Calculated properties

Cu(100)(c(2×2))-Cl with Cl at θ = 0.5 in hollow sites of fourfold coordination, reaction HfCl4 → HfCl4 (which only trades Cl with the surface, and is left with no bond to it), 1.01 nm² cell / optB88-vdW//r²SCAN+rVV10 (remark: not checked against measurements; a product has no bond to the surface, and might desorb) / reaction energy (from the separated reactants to the adsorbed products): -0.53 eV
TiN (100), bare, reaction Mo(CO)6 → Mo(CO)5* + CO* at a full inhibitor layer of hexafluoroacetylacetone (enol) (bound by Hhfac → C5HO2F6* + ½ H2; 2.8 per nm²), 1.78 nm² cell, gas at 10 Pa / transition-state theory on optB88-vdW//r²SCAN+rVV10 (remark: not checked against measurements; from a constrained structure, not a true saddle; its electronic state is in doubt; the final products' energy is unknown; with estimated vibrations) / log10 of the net rate per site in s⁻¹, ignoring competing reactions (150 °C): -56.0 / log10 of the net rate per site in s⁻¹, ignoring competing reactions (250 °C): -45.7 / log10 of the net rate per site in s⁻¹, ignoring competing reactions (350 °C): -38.7
amorphous SiO2 with 4.1 OH per nm², reaction Ru(tmm)(CO)3 → Ru(tmm)(CO)2* + CO (Ru(tmm)(CO)3 = tricarbonyl(trimethylenemethane)ruthenium) at a full inhibitor layer of octylphosphonic acid (bound by OctPO3H2 + OH* → PC8H18O3* + H2O; 4.1 per nm²), 1.45 nm² cell / HSE06-D3(BJ)//r²SCAN+rVV10 (remark: not checked against measurements; from a constrained structure, not a true saddle; one patch of a glass that a learned potential made; the slab has a lower form) / transition-state energy (relative to the separated reactants): 6.00 eV / activation barrier (from the adsorbed state): 6.55 eV / shift of the transition-state energy by the inhibitor (inhibited less uninhibited surface, each at its best site): 5.06 eV
clean Ru(0001), reaction [C5H14NSi]* + RuCpEt(CO)2 → Et* + [C5H14NSi]Ru(C5H5)(CO)2* (RuCpEt(CO)2 = dicarbonyl(cyclopentadienyl)(ethyl)ruthenium) at a full inhibitor layer of (dimethylamino)trimethylsilane (bound by SiMe3(NMe2) → SiC5H14N* + ½ H2; 1.9 per nm²), 1.57 nm² cell, gas at 10 Pa / transition-state theory on optB88-vdW//r²SCAN+rVV10 (remark: not checked against measurements; from a constrained structure, not a true saddle; with estimated vibrations) / log10 of the rate constant of the reaction from the adsorbed state in s⁻¹ (250 °C): -18.5
amorphous HfO₂ with 6.7 OH per 100 Å² of surface, (cyclopentadienyl)tris(dimethylamido)zirconium adsorbed on a full inhibitor layer of aniline (bound by aniline + OH* → C6H6N* + H2O; 4.2 per nm²), less one molecule per cell,, 1.19 nm² cell / r²SCAN+rVV10 (remark: not checked against measurements; one patch of a glass that a learned potential made) / molecular adsorption energy (negative if bound): -0.82 eV
bare W(110), reaction [C6H5N]H* + Ru(EtCp)2 → [C6H5N]Ru(EtCp)* + EtCpH (Ru(EtCp)2 = bis(ethylcyclopentadienyl)ruthenium) at a full inhibitor layer of aniline (bound by aniline → C6H6N* + ½ H2; 2.7 per nm²), 1.48 nm² cell, gas at 10 Pa / transition-state theory on rev-vdW-DF2//r²SCAN+rVV10 (remark: not checked against measurements; an upper limit; with estimated vibrations) / log10 of the rate constant of the reaction from the adsorbed state in s⁻¹ (250 °C): -16.8